DFT results

ZrN [Fm-3m], Ar migration by the interstitial mechanism, at rest Ar takes a site of N and pushes that atom out, at the highest saddle for diffusion in three dimensions, Ar next to 4 N and 6 Zr, host N displaced off the lattice sites | r2SCAN | Ar vibrational energy ħω (lowest of three modes, frozen host lattice): 33 meV | Ar vibrational energy ħω (middle of three modes, frozen host lattice): 34 meV | highest Ar vibrational frequency ħω in the rigid-lattice approximation: 38 meV